Simulation summary

* CaMg(HAsO4)2·2H2O (P-1): r2SCAN+SOC spin splitting ΔEVB 0.00 meV, spin-splitting parameter α of the valence band 0.00 eV Å, spin-splitting energy ΔE (CB) 0.00 meV, conduction-band spin-splitting coefficient α 0.00 eV Å
* tetragonal Ni2TiSr (P4/mmm, tetragonal): r2SCAN meta-GGA strontium 4d density of states at the Fermi energy per eV per strontium atom 0.45, titanium 3d density of states at the Fermi energy per eV per titanium atom 1.06, nickel 3d density of states at the Fermi energy per eV per nickel atom 0.36